Calculated properties

Formula, System, Theory, Remark, Result
near-interface Sn_Ga plus H in an a-HfO2/a-InGaZnO4 stack, "a-InGaZnO4 side of interface 2, d = 2.4 Å", HSE06, one site in one model; not checked against measurements, binding energy (positive if bound) relative to a free H atom (Fermi level at the VBM of amorphous InGaZnO4) 5.39 eV; binding energy (positive if bound) relative to a free H atom (Fermi level at mid-gap of amorphous InGaZnO4) 4.08 eV; binding energy (positive if bound) relative to a free H atom (Fermi level at the CBM of amorphous InGaZnO4) 2.76 eV
H-decorated O vacancy near the interface of amorphous La2O3 on amorphous SiO2, "a-La2O3 side of interface 1, d = 0.5 Å", r²SCAN, one site in one model; not checked against measurements, binding energy (positive if bound) relative to a free H atom (charge +1 before and after) 3.83 eV; binding energy (positive if bound) relative to a free H atom (Fermi level at mid-gap of amorphous La2O3) 3.56 eV
an N dangling bond (backed by two Si) with added H near the interface of Si3N4 on the polar faces of GaN, "5.3 Å into the amorphous Si3N4 from interface 1, the Ga face, (0001), of GaN against Si3N4", HISS, one site in one model; a lower structure may be missing; not checked against measurements, binding energy (positive if bound) relative to a free H atom (Fermi level at mid-gap of GaN) 4.35 eV; binding energy (positive if bound) relative to a free H atom (Fermi level at the CBM of GaN) 2.82 eV
an O vacancy with added H near the interface of SiO2 on Si0.75Ge0.25(001) strained to Si, 1.8 Å into the amorphous SiO2 from interface 1, HSE06, one site in one model; its depth differs with its charge; not checked against measurements, binding energy (positive if bound) relative to a free H atom (charge 0 before and after) 1.59 eV; binding energy (positive if bound) relative to a free H atom (Fermi level at mid-gap of Si0.75Ge0.25) 1.59 eV; binding energy (positive if bound) relative to a free H atom (Fermi level at the CBM of Si0.75Ge0.25) 1.73 eV
H-decorated O vacancy near the interface of amorphous Al2O3 on amorphous SiO2, "a-Al2O3 side of interface 2, d = 1.2 Å", HSE06, one site in one model; a lower structure may be missing; not checked against measurements, binding energy (positive if bound) relative to a free H atom (Fermi level at mid-gap of amorphous Al2O3) 2.56 eV
V_N–H pair near the Al2O3/GaN(0001) heterointerface, "6.2 Å from the Al2O3/N-face GaN(000-1) interface (interface 2), on the GaN side", HSE06, one site in one model; the passivant doesn't stay bonded at the defect; not checked against measurements, binding energy (positive if bound) relative to a free H atom (charge +2 before and after) 3.31 eV; binding energy (positive if bound) relative to a free H atom (Fermi level at the VBM of GaN) 2.88 eV; binding energy (positive if bound) relative to a free H atom (Fermi level at mid-gap of GaN) 2.06 eV
near-interface Zn_In plus H in an a-HfO2/a-In2O3 stack, "a-In2O3 side of interface 1, d = 3.1 Å", HSE06, one site in one model; its depth differs with its charge; not checked against measurements, binding energy (positive if bound) relative to a free H atom (Fermi level at the CBM of amorphous In2O3) 4.43 eV
oxygen-vacancy–hydrogen complex near the interface of amorphous-SiO2-capped monolayer MoS2, "a-SiO2 side of interface 1, d = 1.8 Å", HISS, one site in one model; includes a wider rearrangement of the stack; not checked against measurements, binding energy (positive if bound) relative to a free H atom (charge +1 before and after) 4.26 eV; binding energy (positive if bound) relative to a free H atom (charge 0 before and after) 1.95 eV; binding energy (positive if bound) relative to a free H atom (Fermi level at the VBM of monolayer MoS2) 3.08 eV; binding energy (positive if bound) relative to a free H atom (Fermi level at the CBM of monolayer MoS2) 1.95 eV
N on O's site with added H near the interface of amorphous SiO2 on amorphous InGaZnO4, 1.3 Å into the amorphous InGaZnO4 from interface 1, HISS, one site in one model; the passivant doesn't stay bonded at the defect; its depth differs with its charge; not checked against measurements, binding energy (positive if bound) relative to a free H atom (charge +1 before and after) 5.29 eV
B on Si's site with added H near the interface of HfO2 on Si(001), "0.0 Å into the amorphous HfO2 from interface 1, the upper (001) face of Si against HfO2", HSE06, one site in one model; the passivant doesn't stay bonded at the defect; not checked against measurements, binding energy (positive if bound) relative to a free H atom (charge 0 before and after) 3.11 eV; binding energy (positive if bound) relative to a free H atom (charge -1 before and after) 1.32 eV; binding energy (positive if bound) relative to a free H atom (Fermi level at the CBM of Si) 2.39 eV
W on Ga's site with added H near the interface of amorphous Al2O3 on β-Ga2O3(-201), "β-Ga2O3, 0.3 Å from interface 1", HISS, one site in one model; not checked against measurements, binding energy (positive if bound) relative to a free H atom (charge +1 before and after) 1.98 eV; binding energy (positive if bound) relative to a free H atom (charge 0 before and after) 3.21 eV; binding energy (positive if bound) relative to a free H atom (Fermi level at the CBM of β-Ga2O3) 2.98 eV
H-decorated O vacancy near the interface of amorphous HfO2 on amorphous SiO2, "a-HfO2 side of interface 1, d = 2.0 Å", HISS, one site in one model; the defect moves or rebonds away from this site; a lower structure may be missing; the passivant doesn't stay bonded at the defect; a nearby site is lower; a lower state of another sort isn't counted; includes a wider rearrangement of the stack; not checked against measurements, binding energy (positive if bound) relative to a free H atom (Fermi level at the VBM of amorphous HfO2) 5.12 eV